Calculated properties

formula & system & functional & remark & order of magnitude, log10(k/s⁻¹), of the forward rate with zero-point vibrational energy correction at 125 °C & order of magnitude, log10(k/s⁻¹), of the forward rate with zero-point vibrational energy correction at 400 °C & log10(k_rev/s⁻¹) with zero-point energy correction at 125 °C & log10(k_rev/s⁻¹) with zero-point energy correction at 400 °C \\
\hline
near-interface O vacancy in SiO2/Si(001) & 5.9 Å into the amorphous SiO2 from interface 1, total charge 0, reaction: Si-Si + HF → Si-F + H-Si & RPBE + transition-state theory with a kT/h prefactor & one path at one site in one model; not checked against measurements & 7.0 & 9.6 & -15.3 & -3.6 \\
silicon dangling bond with three oxygen back bonds near the interface between SiO2 and the polar surfaces of 4H-SiC & 4.6 Å into the amorphous SiO2 from interface 1, the Si face, (0001), of 4H-SiC against SiO2, total charge +1, reaction: Si-H + H on an anion → bare Si + H2 & r2SCAN + transition-state theory with a kT/h prefactor & one path at one site in one model; the bonds that change differ from those named; the same calculation in HSE06 missed its lab check & 0.5 & 5.8 & 3.7 & 7.7 \\
O vacancy near the interface of SiO2 on Si0.75Ge0.25(001) strained to Si & 0.9 Å into the Si0.75Ge0.25 from interface 1, total charge +1, reaction: Si-H-Si → Si-Si + H on a nearby anion & HSE06 + transition-state theory with a kT/h prefactor & one path at one site in one model; not checked against measurements & -8.7 & 0.4 & 2.4 & 6.9 \\